{"formula": "monoclinic ZrO2", "case": "Pd substitutional on Zr, charge -2, atom: Zr with 7 O at 1.96 to 2.30 Å, 4.1 Å from the defect", "xc": "HSE06 ΔSCF on r2SCAN geometries", "remark": "such values missed their lab check, which had only other elements", "core-level Zr 3d binding-energy shift (relative to the perfect crystal) [eV]": -0.70}